RuNiAl$_2$ (space group P4/mmm, no. 123), -1% biaxial strain in the (001) plane by DFT-PBEsol -> volume 12.4 Å³ per atom
Pb$_4$Sn$_2$Nb$_2$O$_{13}$ (space group Imm2, no. 44) by HSE06@PBE -> calculated band gap 2.46 eV
AgAu3O2 (space group R-3m) by PBE+U+D3(BJ) -> elastic constant C13 65.55 GPa, elastic constant C33 89.51 GPa, elastic constant C44 4.17 GPa, Poisson's ratio (Hill average) 0.444, longitudinal speed of sound in a polycrystal 2.697 km/s, transverse speed of sound in a polycrystal 0.856 km/s
AgZn$_2$InSe$_4$ (space group Cm, no. 8) by WC (remark: doubtful: it includes the strain energy of another functional's geometry) -> energy of formation -0.44 eV per atom